DFT results

Crystal  Symmetry  Functional  Result
PtZn7  Fm-3m  PBEsol  volume 13.8 Å³/atom
AgScSe2  P42/m  OFR2  theoretical smallest direct gap 2.240 eV